First-principles data

Formula	Space group	Functional	Formation energy [eV/atom]
Pd6AgGe	P4/mmm	r2SCAN meta-GGA	-0.18
C8H12MgN2O8	P21/c	r2SCAN+rVV10	-0.81